According to RPBE, O at the Σ17 (410)[001] symmetric tilt grain boundary in fcc Cu (1.26 solute atoms per nm²) (remark: the same calculation in r2SCAN missed its lab check) has a segregation energy from its most stable site in bulk Cu (negative if bound) (most stable site) of -1.10 eV.